First-principles data

- hexagonal lanthanum oxide [P-3m1, No. 164], carbon on the lanthanum site (C_La), charge +3, spin 1, about C1 symmetry, nucleus: La with 7 O at 2.29 to 2.71 Å, 6.38 Å from the atom with the most spin: r²SCAN on HSE06 geometries (remark: a lower, rearranged state exists; not fully relaxed; the isotropic part lacks core polarization) isotropic ¹³⁹La hyperfine coupling a 8.76 MHz, axial ¹³⁹La hyperfine coupling b (A∥ = a + 2b) 19.0 MHz